r²SCAN+rVV10 gives the reaction [C5H7O2]* + Ru(cymene)(chd) → [C5H7O2]Ru(cymene)* + chd (Ru(cymene)(chd) = (1,3-cyclohexadiene)(p-cymene)ruthenium) at a full inhibitor layer of acetylacetone (enol) (bound by Hacac → C5H7O2* + ½ H2; 2.5 per nm²), less one molecule per cell, on bare Ru(0001) (1.57 nm² cell) (remark: not checked against measurements; from a constrained structure, not a true saddle; the true top may be higher) a transition-state level, with the zero of energy at the separated reactants of 0.21 eV and an activation barrier from the adsorbed state of 1.26 eV.
ωB97M-V//r²SCAN+rVV10 predicts that the reaction O-H* + Ru(EtCp)2 → O-Ru(EtCp)* + EtCpH (Ru(EtCp)2 = bis(ethylcyclopentadienyl)ruthenium) at a full inhibitor layer of trimethoxy(propyl)silane (bound by Si(nPr)(OMe)3 + H* → SiC5H13O2* + CH4O; 2.8 per nm²) on a-SiO2 (4.1 OH/nm²) (surface cell area 1.45 nm²) (remark: not checked against measurements; from a constrained structure, not a true saddle; one patch of a glass that a learned potential made; the slab has a lower form) has a transition-state level, with the zero of energy at the separated reactants of 6.09 eV and an activation barrier from the adsorbed state of 6.82 eV.
rev-vdW-DF2//r²SCAN+rVV10 gives the reaction Hf(NMe2)4 → Hf(NMe2)3* + NMe2* (Hf(NMe2)4 = tetrakis(dimethylamido)hafnium) at a full inhibitor layer of benzotriazole (bound by benzotriazole → C6H5N3*; 2.0 per nm²) on bare W(110) (1.48 nm² cell) (remark: not checked against measurements) a transition-state level, with the zero of energy at the separated reactants of 0.96 eV, an activation barrier from the adsorbed state of 1.90 eV, a transition-state energy difference between the inhibited and uninhibited surfaces (inhibited − uninhibited, each at its best site) of 3.96 eV and a reaction energy from the separated reactants to the adsorbed products of -1.11 eV.
rev-vdW-DF2//r²SCAN+rVV10 gives the reaction MoCl5 → MoCl4* + Cl* at a full inhibitor layer of hexafluoroacetylacetone (enol) (bound by Hhfac → C5HO2F6* + ½ H2; 2.8 per nm²) on bare TiN(100) (1.78 nm² cell) (remark: not checked against measurements; an unconfirmed saddle) a transition-state level, with the zero of energy at the separated reactants of 0.81 eV and a transition-state energy difference between the inhibited and uninhibited surfaces (inhibited − uninhibited, each at its best site) of 5.64 eV.